the reaction CH3CH(CH3)OH* → CH3CH(CH2)OH* + H* on Rh(111) precovered with 1.9 (EtCp) per nm², 1.57 nm² cell by rev-vdW-DF2 -> transition-state C–H bond length for the bond being broken 1.53 Å, TS imaginary mode frequency with a frozen slab (absolute value) 959 cm⁻¹, Bader charge on the adsorbate in the transition state (net) -0.09 e, ΔE$_{ZPE}$‡ for the forward reaction -0.17 eV